Simulation summary

[r²SCAN+rVV10] CaAl2S4 in Fd-3m: cell volume per atom = 20.8 Å3/atom
[PET-OMat, on slabs that it relaxed and DFT didn't] hexagonal CaTaB4 in No. 191: mean surface energy γ of the equilibrium morphology, with slab geometries optimised by an ML potential alone = 1.68 J m⁻², fraction of the equilibrium crystal shape covered by its dominant {hkl} family, from slabs relaxed only with a machine-learning potential = 47 %, flatness of the Wulff construction from ML-relaxed slabs without DFT relaxation = 1.94, elongation of the equilibrium crystal shape from slabs relaxed only with a machine-learning interatomic potential = 1, sphericity Ψ of the Wulff construction from MLIP-relaxed slabs without DFT relaxation = 0.88
[PBEsol] ⅓ F + ⅓ NC + ⅓ P on the C face of 3C-SiC(111) at +3% strain: ΔE_graft = 0.607 eV per site
[r²SCAN+rVV10] BeInF3 in Pbca, (001) surface: specific surface energy = 0.27 J m⁻²
[VASP (PBEsol with hybrid band edges)] crystal of ZnO with lithium doping of 10^15.6 per cm³, thermally annealed at 700 °C following 700 °C growth at anion share 0.85 under hydrogen at 10^0 bar (remark: hydrogen from H2 or its compound with the anion, whichever gives it the lower chemical potential): acceptor binding energy = 0.400 eV
[r2SCAN] tetragonal CaCdN in No. 129: ρ = 5.25 g/cm^3, E_compound − E_competing phases = 42 meV atom⁻¹, cohesion energy = 3.18 eV atom⁻¹, total DOS at the Fermi energy = 0.42 per eV per atom
[r2SCAN] GaN: the GaN(10−10) surface with 2 N and 4 H added, structure a13884: total energy change from the initial state = -1.18 eV
[r2SCAN] orthorhombic Au2TlP2 in No. 63: cell volume per atom = 21.2 Å3/atom
[r²SCAN+U] β-CoO2H: E_f = -1.19 eV atom⁻¹
[r²SCAN+rVV10] CsPt2As2 in I4/mmm, (001) surface (remark: perhaps lowered by a distortion): specific surface energy = 0.45 J m⁻²
[r2SCAN] monoclinic AcCuC in No. 12, (11-2) surface plane: workfunction = 2.65 eV
[r²SCAN+rVV10] TlAlSi2As4 in Ima2: cell volume per atom = 27.5 Å3/atom
[optB86b-vdW] rhombohedral La2RuI2 in No. 160: E_f = -0.82 eV atom⁻¹
[drift-diffusion with the PBEsol barrier (HSE06 oxide band edges)] ZrN/HfO2/SiO2 heterostructure (t_HfO2 = 1.8 nm, t_SiO2 = 0.7 nm) whose cap plane contains 1 Zr, oxygen plane 3 N, contact plane 2 Hf plus 2 Sc, and second plane 2 C: threshold gate voltage = -0.237 V
[r2SCAN] Mg2(CN2)Cl2 in P-3m1: cell volume per atom = 16.0 Å3/atom
[r²SCAN+rVV10] ψ-Au3In2, (0001) surface plane: workfunction = 4.32 eV